| compound | space group | functional | remark | formation energy from the elements [eV atom⁻¹] |
|---|---|---|---|---|
| Pd$_{5}$Sn | R32, no. 155 | hybrid DFT (HSE06) | - | -0.48 |
| KGdS$_{2}$ | R$\bar{3}$m, no. 166 | MACE-MPA-0 (machine-learned potential) | - | -1.89 |
| Ni$_{3}$Te$_{2}$Se$_{4}$ | C2/m, no. 12 | DFT-PBEsol | - | -0.30 |
| Ba$_{2}$AgO$_{3}$ | Immm, no. 71 | DFT-PBEsol | - | -1.93 |
| In3Ga2P2Sb3 | R3m | DFT-PBEsol | - | -0.07 |
| ordered BaSe$_{0.8}$Te$_{0.2}$ | Immm, no. 71 | hybrid DFT (HSE06) | - | -2.23 |
| NbV3Rh4In2 | Amm2 | PET-MAD-S 1.6 (machine-learned potential) | - | -0.43 |
| CoMg$_{4}$ | Pm$\bar{3}$m, no. 221 | RPA@r2SCAN | - | 0.35 |
| Cu$_{8}$In | Immm, no. 71 | DFT-PBEsol | - | 0.02 |
| CdHg$_{2}$S$_{3}$ | Cc, no. 9 | DFT (r2SCAN) | - | -0.42 |
| Sc3Au2Zn4 | C2/m | r2SCAN-L | doubtful: it includes the strain energy of another functional's geometry | -0.51 |
| Ba2In5Al3 | P-4m2 | TM | doubtful: it includes the strain energy of another functional's geometry | -0.30 |